According to DFT-HSE06, an Ag vacancy defect in Rb2AgNbS4 (space group #70) has a charge-state transition level (+1/-1) referenced to the VBM of 0.76 eV and a charge-state transition level (+1/-1) under the CBM of 2.38 eV. At the DFT-HSE06 level, Si on Al's site next to Sr on La's site in rhombohedral LaAlO3 (space group R-3c) shows a binding energy for (Si_Al-Sr_La) (q = +1) from Si_Al (q = +1) + Sr_La (q = 0) (positive = bound) of 0.04 eV and a binding energy for (Si_Al-Sr_La) (q = 0) from Si_Al (q = +1) + Sr_La (q = -1) (positive = bound) of 0.13 eV. At the DFT-r2SCAN level, a neutral Sr vacancy in SrZn13 (space group Fm-3c) (Sr-rich) shows a defect formation energy without geometry optimisation of 3.28 eV. At the DFT-r2SCAN level, interstitial Be (Be_i) diffusion in InGaZnO4 (space group #10) (ordered crystalline, +2 charge state) shows a migration energy along [0 1 0] of 1.14 eV, an upper bound on the migration barrier in the (0 0 1) plane of 1.38 eV and an upper-bound estimate of the three-dimensional migration energy barrier of 3.56 eV.